First-principles data

We ran r²SCAN on r²SCAN+rVV10 geometries on a slab model of the orthorhombic Pca21 ZrO2 (001) surface (free-standing, 6 cation layers) (polar c axis, 1×2 cell, 2 OH⁻ on the P+ face and 2 H⁺ on the P− face, 2 Gd_Zr + 1 V_O per 53 Å² cell, Gd in the outermost cation layer of the P+ face) (remark: the same calculation in r2SCAN+rVV10 missed its lab check; includes a lasting rearrangement of the host; the doped film is only metastable with the dopants in the middle; includes a rearrangement of a face with the dopants in the middle) and found that its segregation energy from the film's middle (negative if favorable) is -0.217 eV per Gd. We ran LDA on r²SCAN+rVV10 geometries on a slab model of the orthorhombic Pca21 HfO2 (010) surface (free-standing, 6 cation layers) (polar axis c, 2×1 cell, bare, doped with 2 Gd for Hf and 1 O vacancy per 53 Å² cell, dopants in the second cation layer at the face with the higher vacuum level before doping) (remark: the same calculation in r2SCAN+rVV10 missed its lab check; includes the doped film's leaving its phase with the dopants in the middle) and found that its segregation energy from the film's middle (negative if favorable) is 0.186 eV per Gd.